{"formula": "triclinic Y3CuSe6", "sg": "P-1", "case": "+1% uniaxial deformation along [001]", "xc": "PET-MAD-S 1.6 (machine-learned potential)", "energy relative to the unstrained structure [meV atom⁻¹]": 0.432, "σ (uniaxial, tension positive) [GPa]": 0.549}
{"formula": "rhombohedral ordered HgSe0.75Te0.25", "sg": "R3m", "case": "+1% equibiaxial strain in (0001)", "xc": "CHGNet 0.3.0 (machine-learned potential)", "energy relative to the unstrained structure [meV atom⁻¹]": 0.126, "average in-plane normal stress (+ tensile, − compressive) [GPa]": 0.108}